Computed values

Formula, Symmetry, Case, Theory, Remark, Result
Cs2ZnSnTe4, I-42m, -, HSE06, -, calculated E_gap 1.5 eV
monoclinic Ca2Ga2GeO7 (10-1), "P21, No. 4", -, r2SCAN+rVV10, -, surface energy 1.2 J m-2
orthorhombic PNF2, "Cmc21, No. 36", Ge incorporated on the P sublattice (Ge_P), "the study of a defect (r2SCAN+rVV10, against HSE06's band edges, with one trapped carrier's self-interaction removed)", -, "energy of formation of the defect with the Fermi energy at the gap centre, in the growth limit that favours it 2.08 eV"
rhombohedral mercury cadmium selenide (HgCd4Se5), "R3m, No. 160", -, "HSE06 with spin-orbit coupling where it matters, at 300 K", -, hole density-of-states effective mass (HSE06) 0.73 m₀
rhombohedral AlSiS, "R-3m, No. 166", -, r2SCAN+D4, -, bulk modulus B0 41 GPa
DyAl, Pm-3m, -, r2SCAN, -, bulk modulus B0 68 GPa
rhombohedral magnesium nickel silicide (Mg2Ni3Si), "R-3m, No. 166", -, RPBE, -, RPBE ΔE_ads(*H) -0.73 eV; RPBE ΔE_ads(*S) -2.41 eV; DFT-RPBE ΔΔE_ads(H − S) 1.68 eV
triclinic mercury indium selenide (HgIn4Se3), "P1, No. 1", spin-unpolarized, r2SCAN+rVV10, -, volume 28 Å³/atom
orthorhombic Tb2Co2In intermetallic, "Cmmm, No. 65", (111) facet, r2SCAN, -, surface energy 1.3 J m-2
orthorhombic zinc beryllium oxide (Zn2BeO3), "Cmc21, No. 36", -, r2SCAN+rVV10, -, electron DOS mass 0.33 m₀; valence-band DOS effective mass 2.15 m₀; smallest splitting between the lowest and next conduction bands near the conduction band minimum 4.04 eV; lightest principal electron mass 0.32 m₀; effective electron mass mn* in the direction of largest mass 0.35 m₀; splitting between the spin-up and spin-down conduction band minima 0.00 eV
spinel Y2CdS4, Fd-3m, (100) surface, r2SCAN+rVV10, -, semi-local DFT electron affinity (EA) 4.42 eV; E_vac − E_VBM (semilocal DFT) 5.96 eV
rhombohedral potassium copper antimonide (K5CuSb2), "R-3m, No. 166", (10-14) facet, r2SCAN, perhaps lowered by a distortion, surface energy 0.3 J m-2